DFT results

Fe2MnSi (space group Ama2) by DFT (r2SCAN) -> energy of formation -0.16 eV/atom